Calculated properties

r2SCAN gives monoclinic ordered CuGaTe0.5S1.5 (C2, #5) an absolute value of the nuclear quadrupole coupling constant of gallium of 3.24 MHz, a highest Ga NQR frequency of 1.63 MHz, a zz component of the Te electric-field-gradient tensor in its principal axis system of -29.4 ×10²¹ V/m² and an asymmetry parameter η of the Te EFG tensor of 0.69.
r2SCAN predicts that ScRh6GeP3 (P-6) has an absolute value of the nuclear quadrupole coupling constant of germanium of 2.09 MHz, a highest Ge NQR frequency of 0.349 MHz, a zz component of the P electric-field-gradient tensor in its principal axis system of 4.10 ×10²¹ V/m² and an asymmetry parameter η of the P EFG tensor of 0.85.
r2SCAN+rVV10 gives orthorhombic ordered Cs0.5Li0.5LaTe2 (Cmcm, #63) an absolute value of the nuclear quadrupole coupling constant of lithium of 0.051 MHz, a highest Li NQR frequency of 0.026 MHz, a zz component of the La electric-field-gradient tensor in its principal axis system of -2.15 ×10²¹ V/m², an asymmetry parameter η of the La EFG tensor of 0.89, an absolute value of the nuclear quadrupole coupling constant of lanthanum of 10.7 MHz and a highest La NQR frequency of 2.10 MHz.
r2SCAN predicts that monoclinic Pd8BAs2 (C2/m, #12) has an absolute value of the nuclear quadrupole coupling constant of arsenic of 39.4 MHz and a highest As NQR frequency of 20.1 MHz.
r2SCAN gives monoclinic ZrScSe3 (C2/m, #12) an absolute value of the nuclear quadrupole coupling constant of zirconium of 12.9 MHz and a highest Zr NQR frequency of 3.81 MHz.
r2SCAN gives tetragonal ZnPtPdMg (I-4m2, #119) an absolute value of the nuclear quadrupole coupling constant of palladium of 97.7 MHz, a highest Pd NQR frequency of 29.3 MHz, a zz component of the Zn electric-field-gradient tensor in its principal axis system of -1.84 ×10²¹ V/m², an asymmetry parameter η of the Zn EFG tensor of 0.00, an absolute value of the nuclear quadrupole coupling constant of zinc of 5.41 MHz and a highest Zn NQR frequency of 1.62 MHz.
r2SCAN predicts that orthorhombic CoSc2Si2 (Pbam, #55) has an absolute value of the nuclear quadrupole coupling constant of cobalt of 29.9 MHz, a highest Co NQR frequency of 6.29 MHz, a zz component of the Si electric-field-gradient tensor in its principal axis system of 2.65 ×10²¹ V/m² and an asymmetry parameter η of the Si EFG tensor of 0.59.
r2SCAN+rVV10 predicts that orthorhombic CaN2H6Cl2 (Imma, #74) has an absolute value of the nuclear quadrupole coupling constant of nitrogen of 3.49 MHz, a highest N NQR frequency of 2.62 MHz, a zz component of the Cl electric-field-gradient tensor in its principal axis system of -2.18 ×10²¹ V/m², an asymmetry parameter η of the Cl EFG tensor of 0.32, an absolute value of the nuclear quadrupole coupling constant of chlorine of 4.30 MHz and a highest Cl NQR frequency of 2.19 MHz.
r2SCAN+rVV10 gives Na2Li2SrBi2 (R-3m) an absolute value of the nuclear quadrupole coupling constant of lithium of 0.198 MHz, a highest Li NQR frequency of 0.099 MHz, a zz component of the Sr electric-field-gradient tensor in its principal axis system of -0.28 ×10²¹ V/m², an asymmetry parameter η of the Sr EFG tensor of 0.00, an absolute value of the nuclear quadrupole coupling constant of strontium of 2.05 MHz and a highest Sr NQR frequency of 0.342 MHz.
r2SCAN gives tetragonal In2Ca4O (I41/amd, #141) an absolute value of the nuclear quadrupole coupling constant of oxygen of 0.776 MHz and a highest O NQR frequency of 0.233 MHz.
r2SCAN gives La2Ni4ZnAs3 (P-4m2) an absolute value of the nuclear quadrupole coupling constant of zinc of 2.60 MHz and a highest Zn NQR frequency of 0.780 MHz.
r2SCAN predicts that tetragonal ZnCuPd (I4mm, #107) has an absolute value of the nuclear quadrupole coupling constant of copper of 4.68 MHz, a highest Cu NQR frequency of 2.34 MHz, a zz component of the Zn electric-field-gradient tensor in its principal axis system of -0.64 ×10²¹ V/m², an asymmetry parameter η of the Zn EFG tensor of 0.00, an absolute value of the nuclear quadrupole coupling constant of zinc of 1.87 MHz and a highest Zn NQR frequency of 0.562 MHz.
r2SCAN predicts that TaVSn (Cmcm) has an absolute value of the nuclear quadrupole coupling constant of vanadium of 4.72 MHz, a highest V NQR frequency of 0.997 MHz, a zz component of the Sn electric-field-gradient tensor in its principal axis system of 2.71 ×10²¹ V/m² and an asymmetry parameter η of the Sn EFG tensor of 0.63.
r2SCAN+rVV10 gives LiSrSeCl (R-3m) an absolute value of the nuclear quadrupole coupling constant of chlorine of 1.58 MHz and a highest Cl NQR frequency of 0.790 MHz.
r2SCAN+rVV10 gives rhombohedral YLaBa3S6 (R-3c, #167) an absolute value of the nuclear quadrupole coupling constant of lanthanum of 83.2 MHz, a highest La NQR frequency of 17.8 MHz, a zz component of the Y electric-field-gradient tensor in its principal axis system of -2.59 ×10²¹ V/m², an asymmetry parameter η of the Y EFG tensor of 0.00, a zz component of the S electric-field-gradient tensor in its principal axis system of -1.35 ×10²¹ V/m² and an asymmetry parameter η of the S EFG tensor of 0.71.
r2SCAN predicts that trigonal Cs2SF6 (P-3m1, #164) has an absolute value of the nuclear quadrupole coupling constant of sulfur of 0.090 MHz, a highest S NQR frequency of 0.045 MHz, a zz component of the F electric-field-gradient tensor in its principal axis system of 15.8 ×10²¹ V/m² and an asymmetry parameter η of the F EFG tensor of 0.04.
r2SCAN+rVV10 gives C13H14Br2Ti (C2/c) an absolute value of the nuclear quadrupole coupling constant of bromine of 167 MHz and a highest Br NQR frequency of 89.6 MHz.
r2SCAN predicts that SrCu2P2 (I4/mmm) has an absolute value of the nuclear quadrupole coupling constant of copper of 1.20 MHz, a highest Cu NQR frequency of 0.598 MHz, a zz component of the P electric-field-gradient tensor in its principal axis system of 10.1 ×10²¹ V/m² and an asymmetry parameter η of the P EFG tensor of 0.00.
r2SCAN+rVV10 predicts that Rb2InAcCl6 (P21/c) has an absolute value of the nuclear quadrupole coupling constant of indium of 30.4 MHz, a highest In NQR frequency of 4.65 MHz, a zz component of the Ac electric-field-gradient tensor in its principal axis system of 5.37 ×10²¹ V/m² and an asymmetry parameter η of the Ac EFG tensor of 0.47.
r2SCAN predicts that monoclinic BiBa2SbO6 has an absolute value of the nuclear quadrupole coupling constant of bismuth of 7.32 MHz, a highest Bi NQR frequency of 1.20 MHz, a zz component of the Sb electric-field-gradient tensor in its principal axis system of -0.27 ×10²¹ V/m², an asymmetry parameter η of the Sb EFG tensor of 0.55, an absolute value of the nuclear quadrupole coupling constant of antimony of 3.58 MHz and a highest Sb NQR frequency of 1.02 MHz.
r2SCAN predicts that rhombohedral AgCu2Ba (R-3m, #166) has an absolute value of the nuclear quadrupole coupling constant of copper of 34.5 MHz, a highest Cu NQR frequency of 17.3 MHz, a zz component of the Ag electric-field-gradient tensor in its principal axis system of 12.5 ×10²¹ V/m² and an asymmetry parameter η of the Ag EFG tensor of 0.00.
r2SCAN predicts that Ba2Au3InGe4 (P-4m2) has an absolute value of the nuclear quadrupole coupling constant of indium of 164 MHz and a highest In NQR frequency of 27.3 MHz.
r2SCAN predicts that hexagonal Al2Ag3Mg (P63/mmc, #194) has an absolute value of the nuclear quadrupole coupling constant of aluminum of 6.56 MHz and a highest Al NQR frequency of 1.97 MHz.
r2SCAN+rVV10 predicts that monoclinic C6H18I2N2 (P21/c, #14) has an absolute value of the nuclear quadrupole coupling constant of iodine of 137 MHz and a highest I NQR frequency of 39.6 MHz.
r2SCAN predicts that KNa2BO3 (Pmmn) has an absolute value of the nuclear quadrupole coupling constant of sodium of 2.11 MHz, a highest Na NQR frequency of 1.10 MHz, a zz component of the B electric-field-gradient tensor in its principal axis system of 2.65 ×10²¹ V/m², an asymmetry parameter η of the B EFG tensor of 0.09, an absolute value of the nuclear quadrupole coupling constant of boron of 2.60 MHz and a highest B NQR frequency of 1.30 MHz.
r2SCAN+rVV10 predicts that tetragonal YbCs2IBrCl2 (I4mm, #107) has an absolute value of the nuclear quadrupole coupling constant of chlorine of 7.03 MHz and a highest Cl NQR frequency of 3.55 MHz.
r2SCAN predicts that tetragonal FeCrV2 (P4/mmm, #123) has an absolute value of the nuclear quadrupole coupling constant of chromium of 9.48 MHz, a highest Cr NQR frequency of 4.74 MHz, a zz component of the Fe electric-field-gradient tensor in its principal axis system of 1.98 ×10²¹ V/m² and an asymmetry parameter η of the Fe EFG tensor of 0.00.
r2SCAN gives orthorhombic VZn2N3 (Cmc21, #36) an absolute value of the nuclear quadrupole coupling constant of vanadium of 3.54 MHz and a highest V NQR frequency of 0.757 MHz.
r2SCAN predicts that monoclinic V2SnPbO8 (C2/m, #12) has an absolute value of the nuclear quadrupole coupling constant of vanadium of 1.87 MHz and a highest V NQR frequency of 0.393 MHz.
r2SCAN+U+rVV10 predicts that trigonal VHgSbCl6 (P312, #149) has an absolute value of the nuclear quadrupole coupling constant of antimony of 30.0 MHz, a highest Sb NQR frequency of 9.00 MHz, a zz component of the Cl electric-field-gradient tensor in its principal axis system of -10.8 ×10²¹ V/m², an asymmetry parameter η of the Cl EFG tensor of 0.48, an absolute value of the nuclear quadrupole coupling constant of chlorine of 21.4 MHz and a highest Cl NQR frequency of 11.1 MHz.
r2SCAN gives rhombohedral Co3LaSi7 (R-3c, #167) an absolute value of the nuclear quadrupole coupling constant of cobalt of 66.5 MHz and a highest Co NQR frequency of 13.8 MHz.
r2SCAN+U gives tetragonal VZnMg6O8 (P4/mmm, #123) an absolute value of the nuclear quadrupole coupling constant of vanadium of 0.952 MHz and a highest V NQR frequency of 0.204 MHz.